GGA-PBEsol predicts that Al$_{4}$N$_{2}$PAs in Cm has a density of states within about 0.4 eV of the Fermi level of 0.141 states/eV per atom and a highest zone-centre vibration of the computed cell of 645.0 cm⁻¹. TM gives Ta3P5 in Cmcm (+1.5% biaxial strain in the (010) plane) (remark: doubtful: this method may have relaxed the cell to another structure than the given one) a density of states within about 0.4 eV of the Fermi level of 0.411 states/eV per atom, an energy relative to the unstrained cell of -5.409 meV/atom and a mean in-plane stress, positive in tension of 0.435 GPa. GGA-PBEsol predicts that Zr$_{8}$LiPdAg$_{2}$ in I4/mmm (+1.5% shear deformation between [100] and [001]) has a density of states within about 0.4 eV of the Fermi level of 0.746 states/eV per atom, an energy relative to the unstrained cell of 0.900 meV/atom and a shear stress of 0.959 GPa. rVV10 gives SrGaB$_{2}$S$_{3}$O$_{3}$ in P1 a density of states within about 0.4 eV of the Fermi level of 0.192 states/eV per atom. HSE gives Nb2NiAl3 in P63/mmc a density of states within about 0.4 eV of the Fermi level of 0.319 states/eV per atom, a shear modulus (Hill average) of 121.0 GPa, a Young's modulus (Hill average) of 293.3 GPa, an elastic constant C11 of 327.1 GPa, an elastic constant C12 of 72.43 GPa and an elastic constant C13 of 99.56 GPa. HSEsol gives MoTaCN in P31m a density of states within about 0.4 eV of the Fermi level of 0.126 states/eV per atom. DFT-LDA gives super-Cmcm indium antimonide (-1.2% axial strain in the [100] direction) a density of states within about 0.4 eV of the Fermi level of 0.376 states/eV per atom. GGA-PBEsol predicts that ordered NbAs$_{0.125}$P$_{0.875}$ in Cmm2 has a density of states within about 0.4 eV of the Fermi level of 0.256 states/eV per atom. optB88-vdW predicts that Ti$_{3}$GaB in Cmcm has a density of states within about 0.4 eV of the Fermi level of 0.838 states/eV per atom. PBEsol+SOC gives D022 titanium trialuminide in I4/mmm a density of states within about 0.4 eV of the Fermi level of 0.462 states/eV per atom. GGA-PBEsol gives CaMgAgAu in Cm a density of states within about 0.4 eV of the Fermi level of 0.456 states/eV per atom, a highest zone-centre vibration of the computed cell of 256.5 cm⁻¹ and an energy of mixing from CaMgAu2 and CaMgAg2 in the R-3m structure of -12.83 meV/atom. optB88-vdW gives Ca$_{2}$Rh$_{6}$GaSnGe$_{2}$ in P$\bar{6}$m2 a density of states within about 0.4 eV of the Fermi level of 0.499 states/eV per atom. DFT-LDA predicts that Sc$_{2}$IrNi in Cmmm has a density of states within about 0.4 eV of the Fermi level of 0.572 states/eV per atom. GGA-PBEsol gives ordered Sn$_{0.4}$Si$_{0.6}$ in R3m a density of states within about 0.4 eV of the Fermi level of 0.069 states/eV per atom. GGA-PBEsol predicts that HfZr$_{2}$O$_{3}$ in P$\bar{6}$2c has a density of states within about 0.4 eV of the Fermi level of 0.084 states/eV per atom, a shear modulus (Hill average) of 129.4 GPa, a Young's modulus (Hill average) of 324.5 GPa, a highest zone-centre vibration of the computed cell of 553.2 cm⁻¹, an energy of mixing from ZrO and HfO in the P-62m structure of 6.768 meV/atom and a Poisson's ratio (Hill average) of 0.254. r²SCAN gives V$_{2}$MoCr in Immm a density of states within about 0.4 eV of the Fermi level of 0.953 states/eV per atom. GGA-PBEsol gives Ca$_{2}$Pd$_{2}$Ru$_{2}$Si$_{3}$Ge in C2 a density of states within about 0.4 eV of the Fermi level of 0.403 states/eV per atom, a shear modulus (Hill average) of 73.31 GPa, a Young's modulus (Hill average) of 184.1 GPa, a highest zone-centre vibration of the computed cell of 392.1 cm⁻¹, an energy of mixing from CaPdRuGe2 and CaPdRuSi2 in the I-4m2 structure of -1.204 meV/atom and a Poisson's ratio (Hill average) of 0.255. r²SCAN gives Ti3MoNi2 in P4/mmm a density of states within about 0.4 eV of the Fermi level of 1.023 states/eV per atom. GGA-PBEsol gives Ca2Pd2Ru2SiGe3 in C2 a density of states within about 0.4 eV of the Fermi level of 0.409 states/eV per atom, a shear modulus (Hill average) of 63.65 GPa, a Young's modulus (Hill average) of 161.6 GPa, a highest zone-centre vibration of the computed cell of 354.9 cm⁻¹, an energy of mixing from CaPdRuGe2 and CaPdRuSi2 in the I-4m2 structure of -1.492 meV/atom and a Poisson's ratio (Hill average) of 0.269. HSE gives Ga$_{2}$AlN$_{2}$As in P3m1 (at 6 gigapascals) a density of states within about 0.4 eV of the Fermi level of 0.084 states/eV per atom. HISS gives NbWRu6Si4 in I4/mmm (+1% uniaxial strain along [001]) a density of states within about 0.4 eV of the Fermi level of 0.319 states/eV per atom. GGA-PBEsol predicts that Nb3C2As in P63/mmc has a density of states within about 0.4 eV of the Fermi level of 0.488 states/eV per atom, a shear modulus (Hill average) of 133.2 GPa, a Young's modulus (Hill average) of 336.8 GPa, an elastic constant C11 of 381.1 GPa, an elastic constant C12 of 110.6 GPa and an elastic constant C13 of 198.1 GPa. vdW-DF2 predicts that CuAuMnGeSe$_{4}$ in I$\bar{4}$ has a density of states within about 0.4 eV of the Fermi level of 0.506 states/eV per atom, a spin polarisation near the Fermi level of 30.52 % and a largest spin moment on one atom of 3.752 μB. DFT-LDA gives ZrTaC$_{2}$ in P4mm (at the lattice parameters of TiTaC$_{2}$) a density of states within about 0.4 eV of the Fermi level of 0.260 states/eV per atom.